Computed values

Calculations on CaMgAg4Ga2 (R-3m) with r2SCAN yield a worst-axis ρ0λ of 17.0 ×10⁻¹⁶ Ω m².
Calculations on LiAuI6 (P-1) with r2SCAN+rVV10 yield a calculated Eg of 0.97 eV.
Calculations on BaAu6In4 (P-6) with r2SCAN yield a bulk modulus K of 76 GPa.
With r2SCAN, we obtain for K3NpZr2S6 (C2/m) a K 3p orbital occupancy per atom of 6.0, a DOS-weighted average of E − EF over occupied K 3p states of -15.42 eV, a Np 6d orbital occupancy per atom of 2.2, a Np 5f orbital occupancy per atom of 4.1, a DOS-weighted average of E − EF over occupied Np 5f states of -1.41 eV and a Zr 4d orbital occupancy per atom of 2.7.
With r2SCAN, we obtain for SrLa5Zn4 (P4/mmm) a μ0M of 0.005 T and an electron spin polarisation at εF of 3 %.
Calculations on Sr2PdSi (R3m) with r2SCAN+rVV10 yield a luminous transmittance T_lum for a 10 nm thin film of 59 %, a hyperbolic spectral bandwidth Δ(ħω) of 0.17 eV and an average interband ε₂ between 800 and 2500 nm of 29.
With r2SCAN, we obtain for Sr2AlRuO6 (Fm-3m) a me* of 0.94 m₀.
With r2SCAN+U shifted to the HSE06 gap, we obtain for Tl2AgCo3F12 (R-3m) a long-wavelength limit of the optical refractive index n∞ of 1.76, a high-frequency relative permittivity of 3.11, an index of refraction n for 589 nm light of 1.86, a zero-frequency electronic birefringence Δn(0) of 0.212, a birefringence at a wavelength of 589 nm of 0.331 and an absorption threshold for vertical transitions at α = 1 μm⁻¹ of 2.60 eV.
With r2SCAN+U, we obtain for Cu6CrO8 (Fm-3m) an energy above the ground-state hull of 96 meV atom⁻¹ and a theoretical density of 5.11 g/cc.
With r2SCAN, we obtain for YZnAl2 (Cmcm) a lightness (L*) of 78, a redness (a*) of 3, a CIE 1976 b* coordinate of -4 and a CIE 1976 a,b chroma of 5.
Calculations on Ca3DySb3 (Cc) with r2SCAN+rVV10 yield a V/N of 29.3 A^3/atom.
With r2SCAN, we obtain for ScV6Sn6 (P6/mmm) an interband contribution to ε2 at 3 eV of 13 and an interband contribution to ε2 at 5 eV of 15.